DFT results

Mg3Zn4Se7 (R3m) / GGA-PBEsol / elastic constant C13: 35.79 GPa / elastic constant C33: 101.0 GPa / elastic constant C44: 15.99 GPa / Poisson's ratio (Hill average): 0.337 / longitudinal speed of sound in a polycrystal: 4.365 km/s / transverse speed of sound in a polycrystal: 2.167 km/s
LaPt (P63/mmc) / HSE / elastic constant C13: 60.35 GPa / elastic constant C33: 127.4 GPa / elastic constant C44: 22.99 GPa / Poisson's ratio (Hill average): 0.381 / longitudinal speed of sound in a polycrystal: 3.333 km/s / transverse speed of sound in a polycrystal: 1.460 km/s
Ba2CoPtN (P4/mmm), on the lattice of Ca2CoPtN / r²SCAN / elastic constant C13: 121.8 GPa / elastic constant C33: 421.4 GPa / elastic constant C44: 40.84 GPa / Poisson's ratio (Hill average): 0.403 / longitudinal speed of sound in a polycrystal: 4.933 km/s / transverse speed of sound in a polycrystal: 1.987 km/s
tetragonal ordered Ga₀.₂Al₀.₈P₀.₄As₀.₆ (I4̄m2, #119) / SG4 / elastic constant C13: 59.50 GPa / elastic constant C33: 116.1 GPa / elastic constant C44: 53.45 GPa / Poisson's ratio (Hill average): 0.275 / Vickers hardness (empirical estimate): 6.281 GPa / longitudinal speed of sound in a polycrystal: 6.138 km/s
hexagonal PdTe / GGA-PBEsol / elastic constant C13: 85.96 GPa / elastic constant C33: 173.7 GPa / elastic constant C44: 21.53 GPa / Poisson's ratio (Hill average): 0.405 / longitudinal speed of sound in a polycrystal: 4.011 km/s / transverse speed of sound in a polycrystal: 1.605 km/s
rhombohedral La₂SnBr₂ (R3̄m, #166) / optPBE-vdW / elastic constant C13: 11.67 GPa / elastic constant C33: 22.16 GPa / elastic constant C44: 7.95 GPa / Poisson's ratio (Hill average): 0.272
TaPd2Au (I4/mmm) / HSE / elastic constant C13: 174.7 GPa / elastic constant C33: 313.0 GPa / elastic constant C44: 105.8 GPa / Poisson's ratio (Hill average): 0.345 / longitudinal speed of sound in a polycrystal: 4.563 km/s / transverse speed of sound in a polycrystal: 2.221 km/s
tetragonal SbGaO₂S (P4mm, #99) / DFT-LDA / elastic constant C13: 63.80 GPa / elastic constant C33: 140.6 GPa / elastic constant C44: 20.31 GPa / Poisson's ratio (Hill average): 0.337
tetragonal Ti₃NbRu₃Co (P4mm, #99) / GGA-PBEsol / elastic constant C13: 168.4 GPa / elastic constant C33: 333.0 GPa / elastic constant C44: 82.22 GPa / largest spin moment on one atom: 1.205 μB / Poisson's ratio (Hill average): 0.323 / longitudinal speed of sound in a polycrystal: 6.231 km/s
rhombohedral Au₃TaS₃Te (R3m, #160) / r²SCAN / elastic constant C13: 26.32 GPa / elastic constant C33: 43.97 GPa / elastic constant C44: 21.60 GPa / Poisson's ratio (Hill average): 0.282 / longitudinal speed of sound in a polycrystal: 2.776 km/s / transverse speed of sound in a polycrystal: 1.530 km/s
rhombohedral Sc₂InTe (R3̄m, #166) / r²SCAN / elastic constant C13: 54.27 GPa / elastic constant C33: 99.14 GPa / elastic constant C44: 53.79 GPa / Poisson's ratio (Hill average): 0.298 / longitudinal speed of sound in a polycrystal: 4.335 km/s / transverse speed of sound in a polycrystal: 2.324 km/s
tetragonal CaCoAgSi₂ (I4̄m2, #119) / GGA-PBEsol / elastic constant C13: 82.41 GPa / elastic constant C33: 179.6 GPa / elastic constant C44: 60.82 GPa / largest spin moment on one atom: 0.607 μB / Poisson's ratio (Hill average): 0.292 / longitudinal speed of sound in a polycrystal: 5.713 km/s
tetragonal GdPt₃Ge (P4mm, #99), in the ScPt₃Ge lattice / HSE / elastic constant C13: 103.2 GPa / elastic constant C33: 230.6 GPa / elastic constant C44: 54.05 GPa / largest spin moment on one atom: 7.069 μB / Poisson's ratio (Hill average): 0.310 / longitudinal speed of sound in a polycrystal: 4.073 km/s
VMnAl2 (P4/mmm) / GGA-PBEsol / elastic constant C13: 127.3 GPa / elastic constant C33: 134.8 GPa / elastic constant C44: 134.7 GPa / largest spin moment on one atom: 2.256 μB / magnetocrystalline anisotropy (positive for an easy axis): 0.066 meV/atom / magnetocrystalline anisotropy per volume (positive for an easy axis): 0.791 MJ/m³
rhombohedral CsNa₂Bi (R3̄m, #166) / r²SCAN / elastic constant C13: 1.55 GPa / elastic constant C33: 11.16 GPa / elastic constant C44: 4.89 GPa / Poisson's ratio (Hill average): 0.183 / longitudinal speed of sound in a polycrystal: 2.335 km/s / transverse speed of sound in a polycrystal: 1.454 km/s
tetragonal MnCo₂In₃ (P4/mmm, #123) / GGA-PBEsol / elastic constant C13: 107.2 GPa / elastic constant C33: 141.8 GPa / elastic constant C44: 86.17 GPa / largest spin moment on one atom: 3.085 μB / Poisson's ratio (Hill average): 0.304 / longitudinal speed of sound in a polycrystal: 4.534 km/s
tetragonal ordered ZnS₀.₅Te₀.₅ (I4̄2d, #122) / DFT-LDA / elastic constant C13: 56.66 GPa / elastic constant C33: 88.39 GPa / elastic constant C44: 38.22 GPa / Poisson's ratio (Hill average): 0.323 / longitudinal speed of sound in a polycrystal: 4.461 km/s / transverse speed of sound in a polycrystal: 2.282 km/s
rhombohedral Sr₂SbI (R3̄m, #166) / r²SCAN / elastic constant C13: 14.53 GPa / elastic constant C33: 33.52 GPa / elastic constant C44: 14.16 GPa / Poisson's ratio (Hill average): 0.248 / longitudinal speed of sound in a polycrystal: 3.153 km/s / transverse speed of sound in a polycrystal: 1.826 km/s
tetragonal HfTiNbSn (P4mm, #99) / HSE12 / elastic constant C13: 97.84 GPa / elastic constant C33: 215.1 GPa / elastic constant C44: 81.64 GPa / Poisson's ratio (Hill average): 0.306 / longitudinal speed of sound in a polycrystal: 4.817 km/s / transverse speed of sound in a polycrystal: 2.548 km/s
rhombohedral ordered AuAl₀.₅Ga₀.₅O₂ (R3̄m, #166) / HSE12s / elastic constant C13: 110.2 GPa / elastic constant C33: 524.5 GPa / elastic constant C44: 35.05 GPa / Poisson's ratio (Hill average): 0.332 / longitudinal speed of sound in a polycrystal: 5.379 km/s / transverse speed of sound in a polycrystal: 2.698 km/s
tetragonal Ta₂Ge (I4/mmm, #139), in the Ta₂Sn lattice / GGA-PBEsol / elastic constant C13: 62.88 GPa / elastic constant C33: 246.3 GPa / elastic constant C44: 56.98 GPa / Poisson's ratio (Hill average): 0.263 / longitudinal speed of sound in a polycrystal: 4.014 km/s / transverse speed of sound in a polycrystal: 2.277 km/s
tetragonal MnFe₄Co₂Pd (I4/mmm, #139) / r²SCAN / elastic constant C13: 132.3 GPa / elastic constant C33: 220.4 GPa / elastic constant C44: 99.29 GPa / largest spin moment on one atom: 3.241 μB / orbital moment of the most magnetic element: 0.047 μB / Poisson's ratio (Hill average): 0.299
MgInAlTe4 (I-4) / DFT-LDA / elastic constant C13: 26.96 GPa / elastic constant C33: 48.49 GPa / elastic constant C44: 23.39 GPa / Poisson's ratio (Hill average): 0.287 / longitudinal speed of sound in a polycrystal: 3.336 km/s / transverse speed of sound in a polycrystal: 1.825 km/s
tetragonal CrPt₄AuP (P4/mmm, #123), in the CrPt₄CoP lattice / r²SCAN / elastic constant C13: 219.4 GPa / elastic constant C33: 394.1 GPa / elastic constant C44: 64.48 GPa / largest spin moment on one atom: 3.592 μB / Poisson's ratio (Hill average): 0.382 / longitudinal speed of sound in a polycrystal: 4.677 km/s
trigonal LiNiO₆I (P312, #149) / PBEsol+U / elastic constant C13: 16.51 GPa / elastic constant C33: 75.60 GPa / elastic constant C44: 10.87 GPa / Poisson's ratio (Hill average): 0.294
tetragonal ZrGeO₄ (I4₁/amd, #141) / GGA-PBEsol / elastic constant C13: 142.4 GPa / elastic constant C33: 436.0 GPa / elastic constant C44: 85.90 GPa / Poisson's ratio (Hill average): 0.319 / longitudinal speed of sound in a polycrystal: 7.688 km/s / transverse speed of sound in a polycrystal: 3.963 km/s
hexagonal TiCr₂AlC₂ (P6₃/mmc, #194) / GGA-PBEsol / elastic constant C13: 120.6 GPa / elastic constant C33: 380.8 GPa / elastic constant C44: 144.4 GPa / largest spin moment on one atom: 0.590 μB / Poisson's ratio (Hill average): 0.197 / longitudinal speed of sound in a polycrystal: 8.373 km/s
rhombohedral RbRhSe₂ (R3̄m, #166) / GGA-PBEsol / elastic constant C13: 36.43 GPa / elastic constant C33: 72.69 GPa / elastic constant C44: 30.46 GPa / Poisson's ratio (Hill average): 0.275 / longitudinal speed of sound in a polycrystal: 4.031 km/s / transverse speed of sound in a polycrystal: 2.247 km/s
tetragonal Fe₃Pt₄Cu (P4/mmm, #123) / r²SCAN / elastic constant C13: 177.4 GPa / elastic constant C33: 284.4 GPa / elastic constant C44: 101.2 GPa / largest spin moment on one atom: 3.306 μB / Poisson's ratio (Hill average): 0.332 / longitudinal speed of sound in a polycrystal: 4.612 km/s
tetragonal Al₅MoRh₄ (P4/mmm, #123) / GGA-PBEsol / elastic constant C13: 151.5 GPa / elastic constant C33: 294.8 GPa / elastic constant C44: 125.0 GPa / largest spin moment on one atom: 0.478 μB / Poisson's ratio (Hill average): 0.305 / longitudinal speed of sound in a polycrystal: 6.424 km/s
CsMg4PAs2 (P4/mmm) / r²SCAN / elastic constant C13: 11.14 GPa / elastic constant C33: 45.65 GPa / elastic constant C44: 12.58 GPa / Poisson's ratio (Hill average): 0.218 / longitudinal speed of sound in a polycrystal: 4.321 km/s / transverse speed of sound in a polycrystal: 2.596 km/s
trigonal CTi₂ (P3̄m1, #164) / r²SCAN / elastic constant C13: 44.42 GPa / elastic constant C33: 275.1 GPa / elastic constant C44: 19.42 GPa / Poisson's ratio (Hill average): 0.323